{"formula": "β-ZrF₄(100) slab with one ZrF₄ unit added", "case": "ligand transfer F* + Zn(C2H5)2 → C2H5* + ZnF(C2H5), which hands C2H5 to the added Zr atom (originally bonded to 6 F), 1.54 nm² cell", "xc": "r²SCAN+rVV10", "remark": "the product has a lower form", "r(C–Zr) for the newly formed bond, product [Å]": 2.25}